Calculated properties

VMoS$_{2}$Se$_{2}$ (#187), at p = 4.5 GPa by PBE+D3(BJ) => V/N 16.9 Å³ per atom
Ga2Se2Te, sheet by revPBE => density of states within about 0.2 eV of the Fermi energy 0.255 states/eV per atom